Simulation summary

Compound, Space group, Method, Average volume per atom [Å3/atom]
AlHf2, I4/mmm, HSE06, 20